DFT results

When the reaction Al(CH3)2Cl2* + RuCl3* → Ru(CH3)Cl3* + Al(CH3)Cl2* on Al/Ru-terminated RuAl(110) is calculated with optB88-vdW//rev-vdW-DF2 (remark: the same calculation in rev-vdW-DF2 missed its lab check; a bond is so stretched that an adsorbate may be little more than its pieces; close to its periodic image, so may depend on the cell's size; only an estimate, as no saddle converged; the top lies below the separated reactants or products), the E$_{a}$ relative to separately adsorbed reactants is -0.02 eV.
When dissociation of adsorbed N$_{2}$H$_{4}$ into 2 adsorbed NH$_{2}$ on Mo(321) at a F precoverage of 10.8 nm⁻² (A = 1.11 nm²) is calculated with rev-vdW-DF2 (remark: not checked against measurements; the layer rearranges into a higher form than its reference, and a lower one may exist), the reaction energy for separately adsorbed reactants and products is -1.95 eV.
When substitutional iodine ($\mathrm{I_{Si}}$) in elemental silicon (1 × 10²⁰ cm⁻³ defects in the +2 charge state, 1 unpaired electron each, excluding scattering by free carriers) is calculated with PBEsol (partly with r2SCAN force constants) + T-matrix and Boltzmann transport (remark: the same calculation in r2SCAN missed its lab check on dopants that give free carriers; leaves out scattering by the defect's spin or reorientation; from a small supercell, whose images affect the defect strongly), the phonon thermal conductivity degradation (T = 300 K) is 64 % and the Δ(1/κ) at 300 K is 14 m K/kW.
We ran PBEsol on HSE06 geometries on P on In's site (charge +2; 0.4 Å into the InP from the interface; nearest its centre are P at 0.0 Å, O at 1.5 Å and O at 1.5 Å) in a stack of Al$_{2}$O$_{3}$ on the In-terminated InP(001) surface (remark: atoms' shifts narrowly missed their lab check; one small model of the interface; includes a wider rearrangement of the stack; atoms move off their sites) and found that its Al 2p ΔBE due to the defect (initial state, single atom, r = 3.1 Å from the defect centre) is 0.91 eV, its O 1s ΔBE due to the defect (initial state, single atom, r = 3.1 Å from the defect centre) is 0.72 eV, its O 1s ΔBE due to the defect (initial state, single atom, r = 3.4 Å from the defect centre) is 0.89 eV, its In 3d ΔBE due to the defect (initial state, single atom, r = 3.5 Å from the defect centre) is 0.54 eV, its In 3d ΔBE due to the defect (initial state, single atom, r = 3.6 Å from the defect centre) is 0.42 eV and its P 2p ΔBE due to the defect (initial state, single atom, r = 3.8 Å from the defect centre) is 0.23 eV.
We ran TASK on Zn on Si's site near the interface of amorphous SiO2 on amorphous InGaZnO4 (model 2) (5.7 Å into the amorphous SiO2 from interface 2, at a site bonded to 4 O) (remark: one site in one model; shallow levels aren't counted) and found that its equilibrium trap charge state with E$_{F}$ at E$_{v}$ of a-InGaZnO$_{4}$ is 0.00 e and its q(E$_{F}$ = E$_{CBM}$), a-InGaZnO$_{4}$ is -2 e.
We ran HSE on a Si vacancy near the interface of SiO2 on the polar faces of 4H-SiC (model 4) (6.4 Å into the 4H-SiC from interface 2, the C face, (000-1), of 4H-SiC against SiO2, at a site bonded to 4 C, Fermi level at the VBM of 4H-SiC, against Si) (remark: one site in one model; not checked against measurements) and found that its formation energy for a defect charge of -1 is 9.48 eV, its formation energy for a defect charge of -2 is 11.93 eV, its formation energy for a defect charge of -3 is 14.74 eV and its formation energy for a defect charge of -4 is 18.02 eV.
When the ligand transfer F* + SOCl2 → Cl* + SOFCl, which hands Cl to a top Ga atom (originally bonded to 5 F) on GaF$_{3}$(01$\bar{1}$2) slab at its fivefold-coordinated site (cell area 2.01 nm²) is calculated with RPBE//r2SCAN+rVV10 (remark: not checked against measurements; the ligand ends on another atom), the reaction energy from the deepest bound state found to the separated products is 0.14 eV.
We ran PBE0-D3(BJ)/SMD//B3LYP-D4 on the aqueous cleavage of the In-N bond of In(OH)F(H2O)-NHIn(OH)2(H2O) (a cluster model of InN) by H3PO4 (3 further explicit waters, etchant at 1 mol/L, a path on which the metal first binds the new group) (remark: this method missed its lab check; the change with temperature is unreliable; the metal has fewer neighbors than in many solids, so may react far more easily than its film; the metal may hold too few waters; ωB97M-V's barriers on metals are below measured ones; forms with a further bridge, which can be much lower, were left out) and found that its common logarithm of the transition-state theory (TST) rate per bond per second in 1 molar etchant at 80 °C is 1.6 and its common logarithm of the transition-state theory (TST) rate per bond per second in 1 molar etchant at 160 °C is 3.5.